Calculated properties

With r²SCAN, we obtain for an N vacancy near the interface of SiO2 on Si3N4 (model 2) (layer: amorphous Si₃N₄, distance from interface 2: 2.2 Å, bonded atoms: 3 Si) (remark: one site in one model; a metastable level in HSE06; not converged with the cell's size; the same calculation in HSE06 missed its lab check) a +3/+2 trap level above the valence band edge of amorphous Si₃N₄ of 1.77 eV.